Simulation summary

Compound  Symmetry  System  Method  Remark  Result
wurtzite-derived Zn2SbN3  -  -  r²SCAN  -  largest eigenvalue of κ_lat (r2SCAN, phonon BTE, T = 300 K) 42.48 W/(m·K); relative increase in r²SCAN κ_lat at T = 300 K on removing phonon-isotope scattering 5.3 %
Ag2CdGeTe4  I-4, tetragonal  -  r²SCAN  -  largest eigenvalue of κ_lat (r2SCAN, phonon BTE, T = 300 K) 1.12 W/(m·K)
IrTaO4  I41md  -  r²SCAN  -  largest eigenvalue of κ_lat (r2SCAN, phonon BTE, T = 300 K) 14.42 W/(m·K)
BaYCuS3  Cmcm  -  r²SCAN  -  largest eigenvalue of κ_lat (r2SCAN, phonon BTE, T = 300 K) 3.49 W/(m·K)
CuGeAsTe  Pca2_1, orthorhombic  temperature: 300  r²SCAN  without scattering by electrons  largest eigenvalue of κ_lat (r2SCAN, phonon BTE, T = 300 K) 7.31 W/(m·K); direction-averaged phonon thermal conductivity of the isotopically pure crystal at 300 K from the Boltzmann transport equation with r2SCAN 7.27 W/(m·K); r2SCAN phonon thermal conductivity in the a direction at 300 K from Boltzmann transport theory 6.85 W/(m·K); component of the lattice thermal conductivity tensor along b at 300 K (DFT-r2SCAN, BTE) 7.31 W/(m·K); r2SCAN BTE lattice thermal conductivity along c at 300 K 7.27 W/(m·K)
modified spinel Mg2SiO4  -  -  r²SCAN  -  largest eigenvalue of κ_lat (r2SCAN, phonon BTE, T = 300 K) 24.45 W/(m·K)
NaLa(CO3)2  Pmc21  -  r²SCAN  -  largest eigenvalue of κ_lat (r2SCAN, phonon BTE, T = 300 K) 1.92 W/(m·K)
ordered Mg0.5Hg0.5SiP2  I-4, tetragonal  -  r²SCAN  -  largest eigenvalue of κ_lat (r2SCAN, phonon BTE, T = 300 K) 7.40 W/(m·K)
Mg2CdSeS2  Cmc2_1, orthorhombic  -  r²SCAN  -  largest eigenvalue of κ_lat (r2SCAN, phonon BTE, T = 300 K) 8.08 W/(m·K)
SnVO4  I4_1md, tetragonal  temperature: 300  r²SCAN  without scattering by spins  largest eigenvalue of κ_lat (r2SCAN, phonon BTE, T = 300 K) 2.95 W/(m·K); direction-averaged phonon thermal conductivity of the isotopically pure crystal at 300 K from the Boltzmann transport equation with r2SCAN 2.88 W/(m·K); r2SCAN phonon thermal conductivity in the a direction at 300 K from Boltzmann transport theory 2.95 W/(m·K); component of the lattice thermal conductivity tensor along b at 300 K (DFT-r2SCAN, BTE) 2.95 W/(m·K); r2SCAN BTE lattice thermal conductivity along c at 300 K 2.72 W/(m·K)
BaSb2O6  P-31m, trigonal  -  r²SCAN  -  largest eigenvalue of κ_lat (r2SCAN, phonon BTE, T = 300 K) 10.65 W/(m·K)
Sr4Al6O12S  I-43m  -  r²SCAN  -  largest eigenvalue of κ_lat (r2SCAN, phonon BTE, T = 300 K) 1.79 W/(m·K)
Rb2SnAs2  Ibam, orthorhombic  -  r²SCAN+rVV10  -  largest eigenvalue of κ_lat (r2SCAN, phonon BTE, T = 300 K) 1.36 W/(m·K)
CaY4Si3O13  P6_3, hexagonal  -  r²SCAN  -  largest eigenvalue of κ_lat (r2SCAN, phonon BTE, T = 300 K) 1.77 W/(m·K)
BaSrMgSb2  Cmc2_1, orthorhombic  -  r²SCAN+rVV10  -  largest eigenvalue of κ_lat (r2SCAN, phonon BTE, T = 300 K) 2.57 W/(m·K)
Rb2Li2SiO4  P-1  -  r²SCAN  -  largest eigenvalue of κ_lat (r2SCAN, phonon BTE, T = 300 K) 1.54 W/(m·K)
Mg2Al2Se5  P-3m1  -  r²SCAN+rVV10  -  largest eigenvalue of κ_lat (r2SCAN, phonon BTE, T = 300 K) 8.38 W/(m·K)
SrSeO4  P21/c  -  r²SCAN  -  largest eigenvalue of κ_lat (r2SCAN, phonon BTE, T = 300 K) 1.75 W/(m·K)
B6O  R-3m, rhombohedral  temperature: 300  r²SCAN  -  largest eigenvalue of κ_lat (r2SCAN, phonon BTE, T = 300 K) 270.53 W/(m·K); direction-averaged phonon thermal conductivity of the isotopically pure crystal at 300 K from the Boltzmann transport equation with r2SCAN 284.02 W/(m·K); four-phonon (4ph) share of scattering among the phonons responsible for heat transport at 300 K from the Peierls–Boltzmann equation in r2SCAN 1.0 %; phonon mean free path at 50% cumulative lattice thermal conductivity at 300 K (BTE, r2SCAN) 725.0 nm; r2SCAN phonon thermal conductivity in the a direction at 300 K from Boltzmann transport theory 270.53 W/(m·K); component of the lattice thermal conductivity tensor along b at 300 K (DFT-r2SCAN, BTE) 270.53 W/(m·K)
AgMg2AlSe4  I-42m, tetragonal  -  r²SCAN  -  largest eigenvalue of κ_lat (r2SCAN, phonon BTE, T = 300 K) 2.74 W/(m·K); direction-averaged phonon thermal conductivity of the isotopically pure crystal at 300 K from the Boltzmann transport equation with r2SCAN 2.75 W/(m·K); four-phonon (4ph) share of scattering among the phonons responsible for heat transport at 300 K from the Peierls–Boltzmann equation in r2SCAN 24.5 %; phonon mean free path at 50% cumulative lattice thermal conductivity at 300 K (BTE, r2SCAN) 81.0 nm; r2SCAN phonon thermal conductivity in the a direction at 300 K from Boltzmann transport theory 2.74 W/(m·K); component of the lattice thermal conductivity tensor along b at 300 K (DFT-r2SCAN, BTE) 2.74 W/(m·K)
3R-ZrCl2  -  -  r²SCAN+rVV10  -  largest eigenvalue of κ_lat (r2SCAN, phonon BTE, T = 300 K) 37.10 W/(m·K)
orthorhombic InVO4  -  -  r²SCAN  -  largest eigenvalue of κ_lat (r2SCAN, phonon BTE, T = 300 K) 14.95 W/(m·K)
BiO(PO4)  P2_12_12_1, orthorhombic  -  r²SCAN  -  largest eigenvalue of κ_lat (r2SCAN, phonon BTE, T = 300 K) 4.88 W/(m·K)
orthorhombic antiperovskite Sr3SiO  -  -  r²SCAN+rVV10  -  largest eigenvalue of κ_lat (r2SCAN, phonon BTE, T = 300 K) 2.87 W/(m·K)
Al2SiTe  I-42d, tetragonal  -  r²SCAN  -  largest eigenvalue of κ_lat (r2SCAN, phonon BTE, T = 300 K) 16.08 W/(m·K)
Mg2OTe  Pmmn, orthorhombic  -  r²SCAN  -  largest eigenvalue of κ_lat (r2SCAN, phonon BTE, T = 300 K) 5.89 W/(m·K)
Li4Ta3NbO12  R3  -  r²SCAN  -  largest eigenvalue of κ_lat (r2SCAN, phonon BTE, T = 300 K) 5.19 W/(m·K)
Sn2Te5  C2/m, monoclinic  temperature: 300  r²SCAN  without scattering by electrons  largest eigenvalue of κ_lat (r2SCAN, phonon BTE, T = 300 K) 1.11 W/(m·K); direction-averaged phonon thermal conductivity of the isotopically pure crystal at 300 K from the Boltzmann transport equation with r2SCAN 0.82 W/(m·K); r2SCAN phonon thermal conductivity in the a direction at 300 K from Boltzmann transport theory 0.68 W/(m·K); component of the lattice thermal conductivity tensor along b at 300 K (DFT-r2SCAN, BTE) 1.11 W/(m·K); r2SCAN BTE lattice thermal conductivity along c at 300 K 0.62 W/(m·K)
Ba4Zr3O10  I4/mmm, tetragonal  -  r²SCAN  -  largest eigenvalue of κ_lat (r2SCAN, phonon BTE, T = 300 K) 3.58 W/(m·K)
chalcopyrite MgSnAs2  I-42d, tetragonal  temperature: 300  r²SCAN  -  largest eigenvalue of κ_lat (r2SCAN, phonon BTE, T = 300 K) 14.45 W/(m·K); direction-averaged phonon thermal conductivity of the isotopically pure crystal at 300 K from the Boltzmann transport equation with r2SCAN 14.25 W/(m·K); four-phonon (4ph) share of scattering among the phonons responsible for heat transport at 300 K from the Peierls–Boltzmann equation in r2SCAN 10.0 %; phonon mean free path at 50% cumulative lattice thermal conductivity at 300 K (BTE, r2SCAN) 297.8 nm; r2SCAN phonon thermal conductivity in the a direction at 300 K from Boltzmann transport theory 13.72 W/(m·K); component of the lattice thermal conductivity tensor along b at 300 K (DFT-r2SCAN, BTE) 13.72 W/(m·K)
gamma-CaSO4  P6_222, hexagonal  -  r²SCAN  -  largest eigenvalue of κ_lat (r2SCAN, phonon BTE, T = 300 K) 3.54 W/(m·K)
Sr5Sn2As6  Pbam, orthorhombic  -  r²SCAN+rVV10  -  largest eigenvalue of κ_lat (r2SCAN, phonon BTE, T = 300 K) 2.90 W/(m·K)